DFT results

| formula | case | theory | transition-state Bader charge of the reacting Ru atom [e] | transition-state Bader charge of the reacting C atom [e] | transition-state Bader charge of the reacting H atom [e] |
|---|---|---|---|---|---|
| pristine Ru(0001) | reaction Hf(NMe2)4 → C8H23HfN4* + H* (by C-H scission; Hf(NMe2)4 = tetrakis(dimethylamido)hafnium) at a full inhibitor layer of methoxytrimethylsilane (bound by SiMe3(OMe) → SiC4H11O* + ½ H2; 2.5 per nm²), supercell area of 1.57 nm² | r2SCAN+rVV10 | 0.02 | 0.48 | -0.17 |